rev-vdW-DF2 gives cyclic CCCHCHCHCH adsorbed on Al-terminated Al₃Ti(110) a net Bader charge of the adsorbate of -1.60 e, a work function shift on adsorption at 1 adsorbate per 1.4 nm² of -0.18 eV and a highest harmonic wavenumber of the adsorbate of 3084 cm-1.
rev-vdW-DF2//r²SCAN+rVV10 gives the reaction H(g) → H(surface) on initially bare W(110), after adsorbing 1.2 H per nm² (0.85 nm² cell) (remark: r2SCAN+rVV10 missed its lab check) a mean energy change of the reaction on going from zero to this coverage of -3.14 eV.
r2SCAN gives an O atom (bonded to 3 In and 1 Zn; 3.90 Å from the defect) at interstitial H (charge -1; as a hydroxyl; nearest metals In at 2.4 Å, In at 2.6 Å, Zn at 2.6 Å, In at 2.6 Å and In at 3.3 Å) in amorphous In-Ga-Zn-O (In:Ga:Zn = 2:1:1) (remark: not checked against measurements; a learned potential made the glass; it may ionize in a larger cell; metals trap two of the electrons, and in HSE06 such forms are almost never as stable as charge +1; without the cell's charged background, about 0.2 eV higher per unit of positive charge; with the core hole its sign may differ) an O 1s XPS binding energy shift (initial-state approximation) referenced to the mean of all O sites in the defect-free film of -0.63 eV and a change in the atom's initial-state O 1s binding energy on introducing the defect of -0.20 eV.
scalar-relativistic PBE0 predicts that the La + Tl system (two neutral atoms in free space) (lowest electronic state found, head-on collision, by centre-of-mass energy) (remark: not checked against measurements) has a minimum interatomic separation R_min in a collision at 300 eV of 1.047 Å, a minimum interatomic separation R_min in a collision at 1000 eV of 0.788 Å and a minimum interatomic separation R_min in a collision at 3000 eV of 0.580 Å.
HSE06 ΔSCF on r²SCAN+rVV10 geometries gives a C atom (bonded to H, O and 2 C) of intact adsorbed AlMe2(OiPr) on non-crystalline Si₃N₄ functionalized with NH₂ at 4.3 groups/nm² and NH at 4.3 groups/nm² (coverage 0.86 per nm²) (remark: its lab check passed, but had no case like this; one small patch, and a learned potential made the glass; the surface is metastable, as it has a lower form) a C 1s binding energy (referenced to the vacuum level of the adsorbate-free surface, calibrated to one measured line) of 290.21 eV.
HSE06 gives substitutional Mo on the Ti site in Pb₂ZrTiO₆ (PZT 50/50) (R3m) (remark: a charge may not be stable; less sure for a partly filled d or f shell; the carriers may be the host's own; the host's gap is unsure) a double acceptor level (-/2-) above Ev of 2.94 eV and a double acceptor level (-/2-) below Ec of 0.99 eV.
HSE06 ΔSCF on r²SCAN+rVV10 geometries gives a surface Zn atom (bonded to 3 O, and to N of the adsorbate; 1.6 Å below the adsorbate-free surface's top heavy atom) beside reacted SiH3(NMe2) (split into C2H8NSi (on O and Zn) and H (on Ga)) on bare amorphous InGaZnO4 (coverage 0.86 per nm²) (remark: its lab check passed, but had no case like this; one small patch, and a learned potential made the glass; other products may be lower) a ΔBE(Zn 2p3/2) vs. the substrate peak of 0.12 eV.
transition-state theory on optB88-vdW//r²SCAN+rVV10 predicts that tetrakis(dimethylamido)hafnium adsorbed on a full inhibitor layer of 1,3-dimethylimidazol-2-ylidene (bound by IMe → C5H7N2* + ½ H2; 3.8 per nm²) on bare (0001) face of ruthenium (1.57 nm² cell) (remark: not checked against measurements; with estimated vibrations) has a lg(k_des/s⁻¹), molecular desorption, T = 150 °C of 10.0, a lg(k_des/s⁻¹), molecular desorption, T = 250 °C of 11.8 and a lg(k_des/s⁻¹), molecular desorption, T = 350 °C of 12.9.